DFT results

compound, symmetry, method, ΔE_mix vs. Cm InGaO3 and Cm InAlO3 [meV atom⁻¹]
In2AlGaO6, "Cm, No. 8", PBEsol, -6.857